DFT results

PBEsol gives a (010)-oriented orthorhombic AsLiSr surface [Pnma] (4.5 Å film) an ionization potential (IP) of 3.0 eV.
r2SCAN predicts that the (100) surface of Sr2CdAs2 [Cmc21] (8.8 Å film) has an ionization potential (IP) of 3.8 eV.